Computed values

Calculations on one H2O molecule in a-InGaZnO₄ (at one cell's lowest site, centred 2.07 Å from the nearest atom of the undisturbed glass, closest contact H to O 1.62 Å, at rest) with r²SCAN+rVV10 (remark: a learned potential made the glass; for the intact gas, which may also react with the glass) yield a guest harm. vib. freq. (7th highest, glass fixed) of 400 cm-1, a guest harm. vib. freq. (8th highest, glass fixed) of 290 cm-1 and a guest harm. vib. freq. (9th highest, glass fixed) of 250 cm-1.